VNiPt2 in P4/mmm, tetragonal was studied in r²SCAN, where its modulus of elasticity in shear equals 113 GPa and its elastic modulus (E) equals 291 GPa. A (111) slab of PrNiGe2 in Cmcm, orthorhombic (no spin) was studied in r²SCAN, where its WF equals 4.0 eV. Within r²SCAN, Fe2VAl in R3m, rhombohedral is found to have a net magnetic moment μ of 0.0 μ_B/atom. Within r2SCAN+rVV10, against HSE06's band edges, Zn substituting for In (Zn(In)) in indium antimonate in I4_1md, tetragonal is found to have an acceptor energy level E_A measured from the top of the valence band of 1.19 eV and a deepest defect energy level (above the VBM or below the CBM, whichever is closer) of 1.08 eV. Within G₀W₀@r2SCAN, RaSiN2 in Cmce, orthorhombic is found to have a computed G₀W₀ gap of 4.27 eV. NaLa3GeTe3 in I4_132, cubic was studied in r2SCAN+rVV10, where its modulus of elasticity in shear equals 27 GPa and its elastic modulus (E) equals 68 GPa. The (100) surface of LiCuNi2V2O8 in C2/m (slab: large) was studied in the study of adsorption in HSE06 (starting from r2SCAN+rVV10's structures), where its ΔE_ads(CO) at the HSE06 level equals -0.50 eV. CsCuTiSeS2 in Pnma was studied in r2SCAN+rVV10, where its volume per atom equals 23 A^3/atom. Mo3Zn2N in P4_132, cubic was studied in r²SCAN, where its volume per atom equals 13 A^3/atom. A (011) slab of LiBiO2(OH)2 in P2_1/c, monoclinic was studied in r2SCAN+D4, where its γ_surf equals 0.7 J m⁻². Cs2Na10Pt13Cu10 in C2/m, monoclinic was studied in r²SCAN, where its volume per atom equals 19 A^3/atom. PbPd3O4 in Imma was studied in HSEsol, where its volume per atom equals 13 A^3/atom. Within RPBE, a (100) slab of Cu2HgSnSe2S2 in C2, monoclinic is found to have a ΔE_H (RPBE) of 0.60 eV. Within r2SCAN+rVV10, the (10-2) surface of Ba2H3(OH) in P21/m is found to have a γ_surf of 0.6 J m⁻². ordered In0.75Ga0.25N in I-42m, tetragonal was studied in r2SCAN+rVV10, where its volume per atom equals 14 A^3/atom. Cs3GeTe3 in C2/c, monoclinic was studied in r2SCAN+rVV10, where its ρ_calc equals 4.65 g/cm^3, its energy relative to competing phases equals -26 meV/atom and its cohesive energy equals 3.00 eV atom⁻¹. Within r²SCAN, Zr5Pb4 in P6_3/mcm, hexagonal is found to have a modulus of elasticity in shear of 60 GPa and an elastic modulus (E) of 150 GPa. Within HSE06, Sn5Se4 in P21/c is found to have a computed VBM–CBM gap of 0.3 eV. Within r²SCAN, Sc13Ru7IrPt6Si in P1, triclinic is found to have a net magnetic moment μ of 0.0 μ_B/atom. Within r2SCAN+U, NiAl2HfO6 in R3, rhombohedral is found to have a volume per atom of 10 A^3/atom. Within HSE06, PdThOTe in P4/nmm, tetragonal is found to have an E_f of -2.2 eV atom⁻¹. Within r2SCAN+rVV10, TlInS2-II in R-3m is found to have an E_f of -0.7 eV atom⁻¹. Within r2SCAN+U, ferropseudobrookite (iron dititanate) is found to have a modulus of elasticity in shear of 66 GPa and an elastic modulus (E) of 177 GPa. SbSe2 in C2/m, monoclinic was studied in r²SCAN, where its clamped-ion permittivity ε_∞ computed with the r2SCAN functional equals 14.26. aragonite CaCO3 in Pnma was studied in r²SCAN, where its modulus of elasticity in shear equals 39 GPa and its elastic modulus (E) equals 99 GPa. Experiment gives it a shear modulus of 38.8 GPa (aragonite) and a Young's modulus of 92.6 GPa (aragonite). Within r²SCAN, CsTi18Ga6C9O6 in P-31m, trigonal is found to have a ρ_calc of 4.85 g/cm^3, an energy relative to competing phases of 46 meV/atom, a cohesive energy of 6.10 eV atom⁻¹ and a density of states at the Fermi level of 0.51 per eV per atom. Within r2SCAN+rVV10, LiZnSnSbO6 in R3, rhombohedral is found to have an electron density-of-states effective mass of 0.30 m₀, a m*_DOS,h of 5.68 m₀, a closest approach in energy of the next band to the lowest conduction band in the vicinity of the CBM of 3.52 eV, a m*_e along the lightest axis of 0.30 m₀, a maximum directional electron effective mass of 0.33 m₀ and an abs(E_c↑ − E_c↓) of 0.00 eV. Ni3Al2Si3 in R3m, rhombohedral was studied in r²SCAN, where its modulus of elasticity in shear equals 97 GPa and its elastic modulus (E) equals 243 GPa. Within HSE06, layered lithium niobite is found to have a computed VBM–CBM gap of 2.4 eV. Within derived from HSE06, and from the study of doping limits (r2SCAN+rVV10, against HSE06's band edges), ordered K0.875Li0.125Si in Pa-3, cubic is found to have an energy span from the hole-doping limit to the electron-doping limit of 2.06 eV. ordered Hf0.5Ti0.5IrPt2 in I4/mmm, tetragonal was studied in PBEsol, where its modulus of elasticity in shear equals 148 GPa and its elastic modulus (E) equals 378 GPa. Within r²SCAN, Al5Mo7N14 in Cmcm, orthorhombic is found to have a computed VBM–CBM gap of 0.0 eV.